{"formula": "Ca3Cu9Ga2", "sg": "Immm", "xc": "DFT-r2SCAN", "ε2 at 3 eV excluding the intraband (Drude) term": 6.4, "ε2 at 5 eV excluding the intraband (Drude) term": 5.0}
{"formula": "Ca2Rh2GaSn3", "sg": "Cm", "xc": "DFT-r2SCAN", "ε2 at 3 eV excluding the intraband (Drude) term": 11, "ε2 at 5 eV excluding the intraband (Drude) term": 7.9}